Simulation summary

compound  space group  system  theory  remark  integrated spin magnetization in the atom's Voronoi volume [electrons]
silicon  -  Re on a lattice site (ReSi), charge 0, spin 1/2, about D2d symmetry, nucleus: Si with 4 Si at 2.35 to 2.36 Å, 4.51 Å from the atom with the most spin, mean of 8 alike  DD-PBE0 on HSE06 geometries  a mean over unlike nuclei or directions  0.001
4H-SiC  P63mc  Cl on C's site next to interstitial O, 4H polytype, charge 0, spin 1/2, on the quasi-cubic site of C, about Cs symmetry, nucleus: C with 4 Si at 1.87 to 1.89 Å, 4.34 Å from the atom with the most spin, mean of 2 alike  r2SCAN on HSE06 geometries  -  0.014